Calculated properties

We ran DFT-PBE on orthorhombic TiPS (space group Immm) and found that its mass per unit volume is 3.97 g cm⁻³, its formation energy ΔEcp relative to the most competing phases is 11 meV atom⁻¹, its energy of cohesion is 5.02 eV per atom and its DOS(EF) is 0.13 per eV per atom. We ran DFT-r2SCAN on rhombohedral Cd3Zn3(BO3)4 (space group R3) and found that its cell volume per atom is 11 Å3/atom.